DFT results

Within r2SCAN+rVV10, monoclinic (P21/c) HfO2 with Ti on 12.5% of the cation sites (clamped to the polar phase's (111) plane at +2% biaxial strain, in its own lowest orientation, one quasi-random Hf28Ti4O64 cell) is found to have an average effective coordination number of Ti of 6.2, a d_mean(Ti), bond length of 2.024 Å, an average effective coordination number of Hf of 6.7, a d_mean(Hf), bond length of 2.119 Å, an average effective coordination number of O of 3.4 and a d_mean(O), bond length of 2.103 Å.
Within LAK on r2SCAN geometries, an O atom (bonded to 3 In at 2.04 to 2.13 Å) (the lower in coupling of 2 such) in low-density a-InGaZnO4 model with ρ = 4.75 g·cm⁻³ (melt-quench model no. 4, without defects) (remark: such values missed their lab check; a learned potential made the glass; the sign means little, as η is near 1) is found to have a ¹⁷O quadrupolar coupling constant C_Q of -3.04 MHz.
Within RPBE//r2SCAN+rVV10, the reaction Hf* + NH3(g) → Hf(NH3)* at a top Hf atom (originally bonded to already come out onto the surface, 6.3 Å from its site, and has 6 F) on fluorinated monoclinic HfO2(-111) surface at a F coverage of 18.3 nm⁻² (reconstructed surface, 1.31 nm² cell) (remark: not checked against measurements; the surface has many rebuilt forms, and lower ones may exist; the surface is metastable, as it has a lower form) is found to have a reaction energy of the ligand uptake step of -0.04 eV.
Within r2SCAN ΔSCF on r2SCAN+rVV10 geometries, an Al atom (bonded to 3 C, and to 3 Cu of the surface) of intact adsorbed AlMe3 on adsorbate-free Cu (111) facet (surface coverage 1.14 nm⁻²) (remark: its lab check passed, but had no case like this; its calibration, in a metal, may not carry over) is found to have an Al 2p3/2 binding energy (referenced to the Fermi level, calibrated to one measured line) of 72.28 eV.
Within LAK on r2SCAN geometries, an O atom (bonded to 2 In and 2 Zn; 3.74 Å from the defect) at an O vacancy holding one H (charge -1; as H on metal; the missing O was bonded to 1 Ga and 2 Zn; nearest metals In at 1.6 Å, In at 1.8 Å, Zn at 1.9 Å, Zn at 3.5 Å and In at 3.6 Å) in amorphous multicomponent oxide with In, Ga and Zn cations in a mole ratio of 5:1:3 (remark: such values missed their lab check; a learned potential made the glass; it may ionize in a larger cell; metals trap two of the electrons, and in HSE06 such forms are almost never as stable as charge +1) is found to have a ¹⁷O quadrupolar coupling constant C_Q of -1.62 MHz.
Within detailed balance with unit sticking on optB88-vdW//rev-vdW-DF2, HiPr-amd adsorbed on Ni-terminated δ-Ni2Si(100) (axes b < a < c) (HiPr-amd: N,N'-diisopropylacetamidine) (remark: the same calculation in rev-vdW-DF2 missed its lab check on binding energies) is found to have a log10(k_des/s⁻¹) at 200 °C of -1.5, a log10(k_des/s⁻¹) at 300 °C of 2.2 and a log10(k_des/s⁻¹) at 400 °C of 4.8.
Within DD-PBE0 on r2SCAN geometries, an extra Mg atom in amorphous In2O3 (charge +2, Fermi level at mid-gap, mean over cells' lowest sites) (remark: not checked against measurements; a learned potential made the glass) is found to have an E_sol (ref. free Mg atom) of -7.18 eV.
the gas-phase dissociative ionization e⁻ + SnH2(OMe)2 → SnH2(OMe) + OCH3⁺ (rearranged) + 2 e⁻ was studied in B2GP-PLYP-D3(BJ)//ωB97X-D3(BJ) (remark: not checked against measurements), where its Eth (thermochemical, 0 K) equals 10.55 eV.
Within HSE06 (relaxed in HSE06), a-InGaZnO (In:Ga:Zn = 1:3:2) with one O atom replaced by F (first shell of the O site before the defect is introduced: Ga at 1.87 Å, In at 2.07 and 2.07 Å) (remark: a learned potential made the glass; not checked against measurements; one site in one model; the ion has left its site, so it's more like an interstitial near a neutral vacancy) is found to have a trap depth Ec − Et (+1/−1) of -0.25 eV.
Within ωB97M-V//ωB97X-D3(BJ), gaseous Co(EtCp)H (name: (ethylcyclopentadienyl)hydridocobalt) (remark: not checked against measurements; spin-contaminated) is found to have a VIE of 8.10 eV.
ZrO2 in the polar orthorhombic Pca2_1 structure with Gd replacing 6.25% and Ti replacing 3.12% of the cations, charge-balanced by vacancies on 1.56% of the O sites (0 GPa, Zr29Gd2TiO63 quasirandom supercell, single configuration, single domain, 1-axis on the long axis, 3-axis on the polarization vector as defined from cubic fluorite) was studied in DFT (LDA) (remark: not checked against measurements), where its effective d33,f of a film clamped by its substrate, along c equals -3.87 pm/V.
Within a collision-limit estimate on PBE0-D3(BJ), the gas-phase reaction Sc(OAc)3 → Sc(OAc)2 + OAc (remark: not checked against measurements) is found to have a log₁₀ of the upper-bound high-pressure-limit rate coefficient in s⁻¹ at 200 °C of -38.6, a log₁₀ of the upper-bound high-pressure-limit rate coefficient in s⁻¹ at 300 °C of -28.3 and a log₁₀ of the upper-bound high-pressure-limit rate coefficient in s⁻¹ at 400 °C of -21.1.
one extra H2O molecule (intact or dissociated into two OH groups) in amorphous In-Ga-Zn-O (In:Ga:Zn = 1:3:6) (at a site beside a void where it rests at charge 0 as two hydroxyls, with O bonded to Zn at 2.02 Å, Zn at 2.12 Å, In at 2.28 Å, and O bonded to Zn at 1.97 Å, Ga at 1.99 Å) was studied in DFT-HSE06 (remark: a learned potential made the glass; not checked against measurements, and a related check on crystals missed; one site in one model), where its energy of two hydroxyls relative to the intact molecule equals -0.38 eV.
ZrO2 (Pca2₁) doped with Ge at 6.25% of the cation sublattice ((001) layer strained biaxially by -2%, random alloy modelled by a single Zr30Ge2O64 SQS, no domain walls, long axis as 1 and polarization direction as 3, fluorite taken as the nonpolar reference) was studied in DFT (LDA) (remark: not checked against measurements), where its stiffness coefficient C11 equals 425 GPa, its stiffness coefficient C22 equals 392 GPa, its stiffness coefficient C33 equals 415 GPa, its stiffness coefficient C23 equals 151 GPa, its stiffness coefficient C13 equals 141 GPa and its stiffness coefficient C12 equals 195 GPa.
Hydrogen in an interstitial position in Ru (P63/mmc, hexagonal) (lowest-energy site, H coordinated by 6 Ru) was studied in DFT-r2SCAN, where its H LVM energy (lowest of 3 modes, fixed host) equals 111 meV, its H LVM energy (middle of 3 modes, fixed host) equals 124 meV and its highest vibrational mode energy ħω of H (host atoms fixed) equals 124 meV.
Cobalt in an interstitial position in polar orthorhombic ZrO2 was studied in DFT-HSE06, where its shortest Co–O bond length, q = +4 equals 1.81 Å, its shortest Co–O bond length, q = +3 equals 1.85 Å, its shortest Co–O bond length, q = +2 equals 1.90 Å, its shortest Co–O bond length, q = +1 equals 1.94 Å, its shortest Co–O bond length, q = 0 equals 1.93 Å and its shortest Co–O bond length, q = -1 equals 1.88 Å.
The twin lamella three spacings thick on (111) in GaSb (F-43m) (both faces together) was studied in PBEsol on r2SCAN geometries, where its electron potential-energy step across the fault, towards the cation face equals -0.017 eV.
the decomposition of surface-bound COOH to surface-bound CO and OH on silicon-terminated Mo3Si(110) was studied in rev-vdW-DF2 (remark: not checked against measurements), where its energy of reaction with all species adsorbed separately equals -1.10 eV.
Within DFT-HSE06, monoclinic (P21/c) Hf0.5Zr0.5O2 with Yb on 12.5% of the cation sites and compensating vacancies on 3.12% of the O sites (stress-free, one quasi-random Hf14Zr14Yb4O62 cell) (remark: not checked against measurements; 4f levels left out) is found to have a calculated bandgap (counting any defect levels) of 5.2 eV.
Within DFT-r2SCAN, the bound Ar–vacancy pair, with the vacancy on the Ti site, in TiN (Fm-3m, cubic) (6 N and 12 Ti around the argon atom) is found to have a QTAIM atomic charge q(Ar) of -0.17 e and a Bader atomic volume of argon of 13.5 Å³.
The reaction Br(g) → Br(surface) on initially bare Si0.5Ge0.5(100), with buckled dimers (p(2×2)), after adsorbing 6.5 Br per nm² (in-plane supercell area: 1.23 nm2) was studied in rev-vdW-DF2//r2SCAN+rVV10 (remark: r2SCAN+rVV10 missed its lab check on metals; one random arrangement of the alloy), where its average reaction energy from zero to this coverage equals -3.18 eV.
Within PBE0-D3(BJ)//ωB97X-D3(BJ), gaseous SnCl3(OSiH3) (name: trichloro(siloxo)tin) (remark: not checked against measurements; the ion is at best metastable) is found to have an adiabatic ionisation potential (AIP) of 10.34 eV.
wurtzite GaN with Zn on 4.17% of the cation sites and O on 4.17% of the anion sites (stress-free, one quasi-random Ga46Zn2N46O2 cell, single domain) was studied in DFT-r2SCAN (remark: the same calculation in r2SCAN+rVV10 missed its lab check), where its piezoelectric charge constant d33 equals 2.6 pm/V, its piezoelectric charge constant d31 equals -1.3 pm/V, its piezoelectric charge constant d15 equals -3.0 pm/V and its effective d33,f of a film clamped by its substrate, along c equals 1.92 pm/V.
the gas-phase dissociation RhCl(OH) → RhCl + OH was studied in PBE0-D3(BJ)//ωB97X-D3(BJ) (remark: not checked against measurements), where its bond strength (BDE, 0 K) equals 2.98 eV.